First-principles data

Within DFT (r2SCAN), a tetragonal dimolybdenum boride(3 1 2) slab is found to have a WF of 4.3 eV. Within DFT (r2SCAN), the (001) surface of Eu2VO4 (space group I4/mmm) is found to have a WF of 2.0 eV.